Calculated properties

DFT-PBEsol predicts that BaSrLa2CoTe2O12 [R3] has a VRH shear modulus G of 45.98 GPa, an E_Hill of 121.0 GPa, a maximum zone-centre phonon frequency ω_max of the modelled cell of 692.0 cm^-1, a maximum spin magnetic moment on a single atom of 2.495 μB, an excess enthalpy over a mechanical mixture of R-3 Ba₂La₂CoTe₂O₁₂ and R-3 Sr₂La₂CoTe₂O₁₂ of 2.441 meV atom⁻¹ and a Voigt-Reuss-Hill Poisson ratio ν_VRH of 0.315. DFT-PBEsol predicts that γ-MoC [#187] has a V/N of 10.2 Å³ per atom. BLYP predicts that TiIrGa₅ [#123] has an average DOS within approximately ±0.4 eV of the Fermi level of 0.567 states/eV per atom. DFT-PBEsol gives a neutral Na vacancy in CsNa2Bi [Pmmn] (32-atom cell) an average DOS within approximately ±0.4 eV of the Fermi level of 0.735 states/eV per atom. DFT-r2SCAN predicts that a (100) film of Lu2Ni2In (about 7 Å thick, with Sc for the outermost Lu) has a workfunction of 3.24 eV. DFT-r2SCAN predicts that MoCoGa [#107] has an a-axis length of 2.799 Å, a cell length c of 10.03 Å, a density ρ of 9.497 g/cc, an average nearest-neighbor distance ⟨dNN⟩ of 2.496 Å and a shortest interatomic distance of 2.458 Å. DFT-r2SCAN predicts that W substituting for Ti in HfTiZn2 [P4/mmm] (1 in 8) has an a-axis length of 3.198 Å, a cell length c of 6.396 Å, a mean dopant-site bond length (CN = 8) of 2.738 Å and a volumetric strain based on volume per atom of -0.296 %. DFT (LDA) gives Au4Ag2Cd3 [C2/m] an average DOS within approximately ±0.4 eV of the Fermi level of 0.320 states/eV per atom. SevenNet-l3i5 (machine-learned potential) predicts that Mg6IrPd2 [P-3m1] (remark: without LO-TO splitting) has a highest-frequency Γ mode without LO–TO splitting of 305 cm^-1. DFT-r2SCAN predicts that a Cd atom occupying an Al lattice site (site 1 of 2) in In₃AlAs₄ [#6] (1 out of 4) (remark: doubtful) has a total spin magnetic moment of the cell of 0.250 μB and a maximum spin magnetic moment on a single atom of 0.057 μB. SOGGA gives a neutral Mg antisite on the Sn site in Mg₂Au₄Sn [#12] (42 atoms per supercell) an average DOS within approximately ±0.4 eV of the Fermi level of 0.308 states/eV per atom. DFT-r2SCAN predicts that Y₂Sc₆SbAs₇ [#44] has a V/N of 22.3 Å³ per atom.